compound, space group, theory, result
thorium zirconium chloride ThZrCl8, C2, r2SCAN+rVV10, density 3.75 g/cm³; cohesive energy 4.59 eV/atom
Ra2AcSbO6, R-3, r2SCAN, volume 17 Å³/atom